[DFT (PBEsol)] zincblende copper(I) bromide, at a pressure of 1.5 GPa: calculated VBM–CBM gap = 0.5 eV [experiment: CuBr (F-43m) at ambient pressure: band gap 2.94 eV (298 K)]
[DFT (PBEsol)] Al6P2AsSb3 (space group P3m1, no. 156): Θ_D (elastic) = 341.1 K
[revTPSS] CaYSe2 (space group P4/mmm, no. 123): mean atomic volume = 25 Å³ per atom
[WC] CaBi (space group P63/mmc, no. 194): density of states within about 0.4 eV of the Fermi energy = 0.339 states/eV per atom
[r2SCAN meta-GGA] AgCu (space group P63/mmc): mean atomic volume = 16 Å³ per atom
[PBEsol+D3] AsSBr (space group P21/m, no. 11): mean atomic volume = 24 Å³ per atom
[DFT (PBEsol)] ordered Cu2ZnSnSe0.5S3.5 (space group Pm, no. 6): enthalpy of formation = -0.5 eV atom⁻¹
[r2SCAN meta-GGA] YHf2TaO8 (space group I-4m2, no. 119), with the lattice vectors of YGe2TaO8: average nearest-neighbour interatomic distance = 1.889 Å, mean bond length between the Hf site and its 4 nearest neighbours = 1.859 Å
[r2SCAN meta-GGA] LaSn2 (space group Fd-3m, no. 227): mean atomic volume = 29 Å³ per atom
[OFR2] GeSc2STe3 (space group R3m, no. 160), +1% biaxial strain parallel to (0001), zero out-of-plane strain: calculated VBM–CBM gap = 0.0 eV
[vdW-DF-C09] ordered Mg0.25Zn0.5Cd0.25S0.75Se0.25 (space group Cm, no. 8): mean atomic volume = 22 Å³ per atom
[DFT (PBEsol)] Li4CuNI2 (space group Immm): calculated minimum vertical band gap = 1.076 eV
[r2SCAN+SOC] ScHfMo4 (space group F-43m, no. 216), at a pressure of 5 GPa: calculated VBM–CBM gap = 0.0 eV
[DFT (PBEsol)] Ba4SbCl5 (space group Immm, no. 71) (remark: doubtful): average electronic part of the relative permittivity = 4.219, isotropically averaged refractive index n(λ → ∞) = 2.054
[HSEsol] HfCo3Zn2 (space group P4/mmm, no. 123) (remark: doubtful: the cell isn't fully relaxed): calculated VBM–CBM gap = 0.0 eV
[SOGGA] Rb2CaMgSb2 (space group P-4m2, no. 115) (remark: doubtful): average electronic part of the relative permittivity = 7.122, isotropically averaged refractive index n(λ → ∞) = 2.669
[PBEsol+SOC] CoIr5Ni3 (space group P31m, no. 157): magnetization M = 0.2 μB per atom
[DFT (PBEsol)] In3Al2N4As (space group R3m, no. 160), -1% biaxial strain parallel to (10-10): density of states within about 0.2 eV of the Fermi energy = 0.053 states/eV per atom, ΔE vs. the undeformed cell = 2.203 meV atom⁻¹, ⟨σ_∥⟩ (tension positive) = -2.257 GPa
[BLYP] Fe2O3 (space group R-3c): magnetization M = 0.4 μB per atom [experiment: saturation moment per atom 0.002 μB (α (hematite), in a saturating field, along perpendicular to [111], weak ferromagnetic moment of canted antiferromagnet)]
[PET-MAD-S 1.6 (machine-learned potential)] magnesium germanium nitride (MgGeN2) (space group R-3m, no. 166) (remark: doubtful: the cell is unstable against strain in DFT): bulk modulus = 89 GPa
[DFT (PBEsol)] Ag2SI4 (space group I4/m, no. 87): static relative permittivity = 15
[DFT (PBEsol)] KLi2Sb (space group Fm-3m, no. 225) (remark: without LO-TO splitting): top zone-centre optical mode = 256 cm^-1
[PET-OMAD-S (machine-learned potential)] SnHfSi2O8 (space group C2/m): bulk modulus = 244 GPa
[HSE06 hybrid DFT] In6PSb5 (space group C222, no. 21), +2.25% shear, axes [100] and [010]: calculated minimum vertical band gap = 0.236 eV